Q: What does rev-vdW-DF2 give for solid Co(C10H16)(C5Me5) (C10H16 has SMILES CC1=C(C)C(C)C(C)=C1C) (molecular crystal, space group Pbca, 8 formula units per primitive cell, hypothetical packing copied from the Rh analogue)?
A: The Co-C bond length (avg.) is 2.037 Å, the intermolecular d_min(H···H) is 2.13 Å, the shortest C···H contact between neighbouring molecules is 2.75 Å and the intermolecular d_min(C···C) is 3.63 Å.